compound, space group, case, theory, net moment change per monovacancy (ΔM_vac) [μB]
NaSr11B4N12, P4/mmm, neutral vacancy on the N sublattice (VN), r2SCAN meta-GGA, -0.98
Ba4Ta2Se9, C2/c, neutral Ta vacancy, r2SCAN meta-GGA, 1
ordered Hg0.5Cd0.5In2Se4, F-43m, neutral vacancy on the In sublattice (VIn), r²SCAN+rVV10, 1
Li5Mo7N12, Pm, neutral vacancy on the N sublattice (VN), r2SCAN meta-GGA, 0.00